First-principles data

When silicon on the indium site with added hydrogen near the interface of a-Al₂O₃ on a-In₃GaZn₂O₈ (2.3 Å into the amorphous In3GaZn2O8 from interface 1) is calculated with HSE06 (remark: one site in one model; includes a wider rearrangement of the stack; not checked against measurements), the E_bind (> 0 if bound) relative to interstitial H 5.3 Å into amorphous In₃GaZn₂O₈, EF at VBM (a-In₃GaZn₂O₈) is -0.44 eV, the binding energy (positive if bound) relative to interstitial H 5.3 Å into the amorphous In₃GaZn₂O₈, Fermi level at mid-gap of amorphous In₃GaZn₂O₈ is -0.44 eV and the binding energy (positive if bound) relative to interstitial H 5.3 Å into the amorphous In₃GaZn₂O₈, Fermi level at the CBM of amorphous In₃GaZn₂O₈ is -0.44 eV.